B3LYP-D4/C-PCM run on second transition state in the aqueous cleavage of the Si-P bond of Si(OH)3-PH2 (a cluster model of phosphorus-doped silicon) by water, 3 further explicit waters, in pure water, associative path; at this point: Si-P breaks and H transfer finished: Si-P bond distance (bond to the leaving group) = 2.980 Å, imag. freq. (abs. value) = 151 1/cm